DFT results

r²SCAN ΔSCF on HSE06 geometries gives a Hf atom (bonded to 1 H at 1.99 Å and 6 O at 2.09 to 2.20 Å; bonded to the added H; 1.4 Å into the amorphous HfO2 from the interface) at an O vacancy with added H (charge -1; 0.3 Å into the amorphous HfO2 from the interface) in a stack of amorphous Al2O3 with an amorphous HfO2 overlayer (remark: atoms' shifts narrowly missed their lab check; one small model of the interface; includes a wider rearrangement of the stack; the frozen core made Hf's shifts 21% too large in test molecules) a core-level Hf 4f binding-energy shift (relative to the mean line inside the amorphous HfO2 without the defect) of -0.30 eV.

HSE06 on r²SCAN geometries predicts that a metal with a share of the trapped electrons at an O vacancy holding one H (charge -1; with two electrons trapped on metals) in amorphous In2O3 (remark: such values missed their lab check, which had only other elements; a learned potential made the glass; most sites may ionize in a larger cell; some sites aren't minima in HSE06; some sites include a lasting rearrangement of the glass; most sites are probably less stable than at charge +1) has a size of the quadrupole coupling C_Q of ¹¹⁵In (mean over 17 sites where that is In) of 235 MHz, a size of the quadrupole coupling C_Q of ¹¹⁵In (lowest of 17 sites where that is In) of 86 MHz, a size of the quadrupole coupling C_Q of ¹¹⁵In (highest of 17 sites where that is In) of 405 MHz, a scatter (1σ) of the size of the quadrupole coupling C_Q of ¹¹⁵In (over 17 sites where that is In) of 75 MHz, a size of the quadrupole coupling C_Q of ¹¹⁵In (mean over the 3 sites where it's bonded to 3 O) of 334 MHz and a size of the quadrupole coupling C_Q of ¹¹⁵In (mean over the 8 sites where it's bonded to 4 O) of 225 MHz.

RPBE//rev-vdW-DF2 gives the reaction Cu(Me-amd)* → Cu* + Me-amd* on Al-terminated θ-CuAl2(001) precovered with 2.7 CH3CH(CH2)CH3 per nm² (1.46 nm² cell, Me-amd: N,N'-dimethylacetamidinate) (remark: the saddle has no imaginary mode on a rigid slab; the surface itself rearranges; the search may have missed a lower arrangement of the layer) an energy of the transition state relative to the gas-phase reactant of -2.13 eV.

r²SCAN+rVV10 gives the ligand transfer F* + Ga(CH3)3 → CH3* + GaF(CH3)2, which hands CH3 to a top La atom (originally bonded to 9 F) on (0001) LaF3 (1.33 nm^2 surface supercell) (remark: this method missed its lab check on barriers; a higher saddle may lie on the way; a lower path may exist) an activation barrier (from the adsorbed state) of 1.74 eV, a transition-state energy (relative to the separated reactants) of 0.66 eV and a reverse barrier (from the adsorbed products) of 0.11 eV.

PBEsol on HSE06 geometries predicts that Te on O's site in alpha-quartz SiO2 in P3221 (charge +1, spin 1/2, about C1 symmetry, nucleus: O with 2 Si at 1.61 to 1.62 Å, 2.97 Å from the atom with the most spin) has an isotropic ¹⁷O hyperfine coupling a of -5.57 MHz, an axial ¹⁷O hyperfine coupling b (A∥ = a + 2b) of -2.58 MHz, a quadrupole coupling eQVzz/h of ¹⁷O of -5.22 MHz and a net spin on the atom (in its Voronoi cell) of 0.019 electrons.

optB88-vdW on rev-vdW-DF2 geometries gives an ordered monolayer of the sulfonic acid C8H18O3S (R-SO3H → RSO3* + H*, R = octyl, H* on a surface anion) on unpassivated (110) face of rutile-structured SnO2 (2.33 molecules/nm², 1 per cell) (remark: not checked against measurements; sensitive to the slab's thickness) a reaction energy per molecule (from the uncoated surface and the gas, negative if favourable) of -3.86 eV.

r2SCAN predicts that a Zn atom (bonded to 4 O; 3.67 Å from the defect) at an O vacancy with one H 2.2 Å away (charge -1; as H on metal; the missing O was bonded to 1 In and 3 Zn; the metals nearest to the vacant site are Zn at 1.5 Å, In at 1.9 Å, Zn at 2.4 Å, Zn at 2.5 Å and Zn at 3.7 Å) in amorphous In-Ga-Zn oxide (In:Ga:Zn = 2:1:2) (remark: such values missed their lab check; a learned potential made the glass; metals trap two of the electrons, and in HSE06 such forms are almost never as stable as charge +1) has a quadrupole coupling C_Q of ⁶⁷Zn of -22.3 MHz and a field-gradient asymmetry η of 0.72.

r²SCAN+rVV10 + harmonic transition-state theory on rescaled r²SCAN geometries and vibrations gives O_i diffusion in niobium diboride in P6/mmm (1 bar O2 atmosphere, fastest transport direction, lying in the (001) plane, ideal dilute solution assumed, compound formation excluded) (remark: not checked against measurements; the real crystal is probably full of vacancies, unlike this ideal one) a log10 of the permeability in atoms/(m s) (100 °C) of -17.4, a log10 of the permeability in atoms/(m s) (400 °C) of -1.9 and a log10 of the permeability in atoms/(m s) (800 °C) of 5.3.

PBEsol (partly with r²SCAN force constants) + T-matrix and Boltzmann transport gives substitutional H on the C site (H_C) in 4H-silicon carbide in P63mc (4H structure, H off-center at the quasicubic C site, 1×10²⁰ defects per cm³ in the -1 charge state, ignoring scattering by free carriers, averaged over crystal directions) (remark: the same calculation in r2SCAN missed its lab check on dopants that give free carriers; the defect's scattering is probably a little low; from a small supercell, whose images affect the defect strongly; rough, as a distortion around the defect is nearly unstable) a lattice thermal conductivity at 200 K of 135 W/(m K), a lattice thermal conductivity at 400 K of 83.3 W/(m K) and a lattice thermal conductivity at 600 K of 63.8 W/(m K).

detailed balance with unit sticking on rev-vdW-DF2 gives Ru(CH2CHCHCH2)(PhEt) adsorbed on Ru(0001) (PhEt: ethylbenzene) (remark: this method missed its lab check on binding energies; a bond is so stretched that an adsorbate may be little more than its pieces) a log10 of the desorption rate constant in s⁻¹ (200 °C) of -20.2, a log10 of the desorption rate constant in s⁻¹ (300 °C) of -13.6 and a log10 of the desorption rate constant in s⁻¹ (400 °C) of -9.0.

HSE06 on r²SCAN geometries predicts that an O atom (bonded to 2 In and 1 Ga; 3.87 Å from the defect) at an O vacancy (charge +2; the missing O was bonded to 3 In and 1 Ga; nearest metals In at 2.3 Å, Ga at 2.4 Å, In at 2.5 Å, In at 3.2 Å and Ga at 3.5 Å) in amorphous In-Ga oxide (In:Ga = 2:1) (remark: such values missed their lab check; a learned potential made the glass) has a quadrupole coupling C_Q of ¹⁷O of 5.21 MHz.

HSE06 predicts that B on Al's site next to Mg on Al's site in wurtzite AlN in P63mc (charge 0, spin 1/2, about Cs symmetry, nucleus: Al with 4 N at 1.84 to 1.89 Å, 1.89 Å from the atom with the most spin, mean of 2 alike) (remark: the isotropic part lacks core polarization) has a principal ²⁷Al hyperfine value (smallest in size) of -24.8 MHz, a principal ²⁷Al hyperfine value (middle in size) of -27.9 MHz and a principal ²⁷Al hyperfine value (largest in size) of -28.6 MHz.

r²SCAN+rVV10 + harmonic transition-state theory on rescaled r²SCAN geometries and vibrations predicts that Cl migration by the interstitial mechanism in Ni3Al in Pm-3m (under 1 bar of Cl2, as if the solution stayed dilute and no compound formed) (remark: not checked against measurements; run without spin, though r2SCAN would give the crystal moments; the small cell strains the interstitial, raising its energy; the small cell strains the saddle, raising its energy) has a log10 of the permeability in atoms/(m s) (100 °C) of -52.6, a log10 of the permeability in atoms/(m s) (400 °C) of -21.1 and a log10 of the permeability in atoms/(m s) (800 °C) of -6.5.

rev-vdW-DF2//r²SCAN+rVV10 predicts that the reaction SiH3* → SiH2* + H* (further dissociation; following SiH4 → SiH3* + H*; the grafted Si is bonded to three Ta of the surface) on pristine Ta(110) surface (periodic surface cell, 1.23 nm²) (remark: not checked against measurements) has an activation barrier of 0.07 eV and a reverse barrier of 0.58 eV.

r²SCAN+rVV10 predicts that the reaction In(SCH3)3* → In vacancy + In(SCH3)3(g) at a top In atom (originally bonded to 6 F) on (01-12) InF3 (1.17 nm^2 surface supercell) (remark: not checked against measurements; a state may be metastable) has a desorption energy of the etch product of 3.85 eV.

RPBE ΔSCF on r²SCAN+rVV10 geometries gives an I atom (bonded to Si, and to Co of the surface) of intact adsorbed SiI4 on pristine CoSi2(111) terminated by a complete Si–Co–Si triple layer (adsorbed at a surface density of 0.91 × 10¹⁴ per cm²) (remark: its lab check passed, but had no case like this; at best metastable, as a reacted form is lower) a core-level I 3d5/2 binding energy (from the Fermi level, calibrated to one measured line) of 620.09 eV.

LAK on r²SCAN geometries gives a Zn atom (bonded to 4 O; 3.60 Å from the defect) at an O vacancy (charge +2; the missing O was bonded to 1 In, 2 Ga and 1 Zn; nearest metals Zn at 2.2 Å, Ga at 2.3 Å, Ga at 2.4 Å, In at 2.5 Å and Zn at 3.4 Å) in non-crystalline In–Ga–Zn oxide with [In]:[Ga]:[Zn] = 3:1:2 (remark: such values missed their lab check; a learned potential made the glass) a quadrupole coupling C_Q of ⁶⁷Zn of -20.6 MHz.

PBEsol at r²SCAN's lattice gives interstitial P in zinc-blende InP in F-43m (charge +3, Td symmetry, local vibrational mode: the 2nd highest of 2 found about its light atoms, mostly of atoms other than the defect's P, in a phonon gap) (remark: its lab check passed, but had no case like this; further local modes may be missing; may depend on the cell's size and k-points) a harmonic wavenumber of 240 cm-1.

PBEsol predicts that the band of the bend of NH bonded to two Si (the highest in wavenumber of 3 such; one mode per cell) at the reacting site after the step N-H* + HfI4 → N-HfI3* + HI on (0001) surface of β-Si3N4 bearing 6.0 NH2 and 6.0 NH per square nanometer (supercell cross-section 1.5 nm²) (remark: not checked against measurements; the product may have lower forms) has an infrared intensity (per cell, field normal to the surface) of 0.3 km/mol.

BEEF-vdW on rescaled rev-vdW-DF2 geometries predicts that S at a subsurface interstitial site of Al-terminated Al3Ta(110) (1.4 × 10¹⁴ S atoms/cm², most stable position in the 2.15–5 Å depth range) (remark: the same calculation in rev-vdW-DF2 missed its lab check on pure metals; metastable, as a structure with a displaced host atom lies over 1 eV lower) has an absorption energy (S taken from gaseous H2S minus H2, negative if exothermic) of 3.81 eV and an energy relative to S on the surface of 5.65 eV.

r²SCAN+rVV10//rev-vdW-DF2 predicts that gaseous Ga2(C6H14NO)2(Me)4 in the saturated vapor over solid Ga2(C6H14NO)2(Me)4 (C6H14NO has SMILES CC(C)N([O-])C(C)C) (molecular crystal, space group P-1, 1 formula unit per primitive cell, hypothetical packing copied from the Al analogue) (remark: the same calculation in rev-vdW-DF2 missed its lab check on differences between like compounds; melting and decomposition are ignored) has a mole fraction (at the temperature where the vapor pressure is 1 Torr) of 0.97.

HSE06 on r²SCAN geometries predicts that the P knock-on in gallium phosphide in F-43m (single 20.6 eV recoil along [-0.2 -1 -0.57] in a 144-atom cell at 0 K, 4-fold Ga coordination, launched 29° from the vector to a bonded neighbour, initial line of flight passing 1.1 Å from the Ga atom 2.1 Å ahead) (remark: not checked against measurements) has an energy stored in the relaxed damage of 4.33 eV.

r²SCAN ΔSCF on r²SCAN+rVV10 geometries gives a Cl atom (bonded to Ta) of intact adsorbed TaCl5 on bare, unpassivated (110) RuAl (adsorbed at a surface density of 1.00 × 10¹⁴ per cm²) (remark: not checked against measurements; at best metastable, as a reacted form is lower; a charge-transfer final state, so the main line may lie higher) a core-level Cl 2p3/2 binding-energy shift (relative to Cl bonded to Ta in gaseous TaCl5, a mean over 5 such atoms, after adding the adsorbate-free surface's work function) of -3.64 eV and a final-state (screening) part of the Cl 2p3/2 shift (relative to Cl bonded to Ta in gaseous TaCl5, a mean over 5 such atoms, after adding the adsorbate-free surface's work function) of -2.02 eV.

HSE06 predicts that substitutional Ni on the Al site (Ni_Al) in rhombohedral lanthanum aluminate (total spin moment of 0 μB in the +1 charge state and 1 μB in the 0 charge state) (remark: such values missed their lab check) has a relaxation energy (charge +1, from the geometry of charge 0) of 1.10 eV, a Huang Rhys factor (charge +1, from the geometry of charge 0) of 25, an effective phonon energy (charge +1, along the +1/0 configuration coordinate) of 37 meV, a relaxation energy (charge 0, from the geometry of charge +1) of 1.20 eV, a Huang Rhys factor (charge 0, from the geometry of charge +1) of 28 and an effective phonon energy (charge 0, along the +1/0 configuration coordinate) of 37 meV.